- D023-ZrGa3 [I4/mmm, #139], neutral Zr vacancy (VZr), Zr-rich: DFT (r2SCAN) unrelaxed formation energy 2.99 eV, change of net moment 0.0 μB
- bixbyite indium sesquioxide, Br diffusing interstitially, 1+ charge state: RPA+ on r2SCAN's orbitals (remark: this method missed its lab check) migration barrier (in all three dimensions) 1.19 eV
- α-vanadia [Pmmn, #59], vanadium interstitial: r2SCAN+rVV10 with HSE06 band edges (remark: further charges may be stable) unpaired electrons (charge +5) 0.00, unpaired electrons (charge +4) 1, unpaired electrons (charge +3) 2, unpaired electrons (charge +2) 3
- orthorhombic BaCuScS3 [Cmcm, #63], Ba-on-Cu antisite defect (BaCu), at the chemical potential limit most favorable to the defect: r2SCAN with HSE06 band edges formation energy with Fermi level in mid gap 5.44 eV
- cubic Co20Al3B6 [Fm-3m, #225], (Al_Co + Co_Al) defect complex, charge: 0: DFT (r2SCAN) energy to exchange two nearby atoms 0.30 eV
- Ba2Cu2Cd2S5 [C2/m], interstitial H: r2SCAN with HSE06 band edges transition level above valence band (+1/0) 1.03 eV, transition level below conduction band (+1/0) 1.16 eV, transition level above valence band (0/-1) 1.07 eV, transition level below conduction band (0/-1) 1.13 eV
- rhodium sesquioxide(II), neutral O vacancy (VO), O-rich growth conditions, 4c site at fractional coordinates (0, 0.55, 0.25): DFT (r2SCAN) unrelaxed formation energy 3.39 eV, change of net moment 0.0 μB
- monoclinic NaErO2 [C2/c, #15], Er-site Zr (ZrEr), 4e site (0, 0.31, 0.25): DD-RSH-CAM (remark: further charges may be stable; 4f levels left out) transition level above valence band (+1/0) 6.63 eV, transition level below conduction band (+1/0) 0.92 eV, transition level above valence band (0/-1) 7.06 eV, transition level below conduction band (0/-1) 0.49 eV, transition level above valence band (-1/-2) 7.51 eV, transition level below conduction band (-1/-2) 0.05 eV